DFT results

formula & case & functional & remark & shift in electron barrier height (positive if the EWF increases) [eV] \\
\hline
substitutional hydrogen at the oxygen site in a monoclinic HfO2(010) capacitor with two W(110) electrodes and 5.6 extra oxygen atoms per nm² & 1.8 Å from the electrode's outer plane at interface 1, at a site bonded to 2 Hf + 2 W, 9.4×10¹³ per cm² & DFT (PBEsol) & one site in one model; includes a wider rearrangement of the stack; another form of the defect shifts it differently; only its sign was checked against measurements & 0.24 \\
interstitial oxygen in a stack of amorphous HfO2 sandwiched between TiN(111) electrodes with 5.2 more O atoms per nm² & 1.3 Å from the electrode's outer plane at interface 1, 8.6×10¹³ per cm² & r2SCAN meta-GGA & one site in one model; the defect moves or rebonds away from this site; includes a wider rearrangement of the stack; the oxide holds a little charge at the Fermi level; only its sign was checked against measurements & 0.47 \\
orthorhombic Hf0.5Zr0.5O2 MIM capacitor with (111)-oriented TiN electrodes, 5.6 added O atoms per nm² and one Zr replaced by La & 2.9 Å from the electrode's outer plane at interface 2, at a site bonded to 6 O, 6.3×10¹³ per cm² & HSE06 hybrid DFT & one site in one model; run without spin; only its sign was checked against measurements & 0.16 \\
interstitial oxygen in an a-HfO2 stack contacted on both sides by Ti3AlC(001) electrodes & 1.8 Å from the electrode's outer plane at interface 2, 7.2×10¹³ per cm² & r2SCAN meta-GGA & one site in one model; the oxide holds a little charge at the Fermi level; only its sign was checked against measurements & 0.10 \\
O_N substitution in the TiN(001)/amorphous ZrO2/TiN(001) sandwich containing 5.2 extra O per nm² & in the electrode's outer plane at interface 1, at a site bonded to 5 Ti, 8.6×10¹³ per cm² & HSE06 hybrid DFT & one site in one model; only its sign was checked against measurements & -0.02 \\
V_O in a TaN(001)-electrode stack of amorphous HfO2 & 3.7 Å from the electrode's outer plane at interface 2, in the amorphous HfO2, at a site bonded to 3 Hf, 8.0×10¹³ per cm² & LAK & one site in one model; only its sign was checked against measurements & -0.02 \\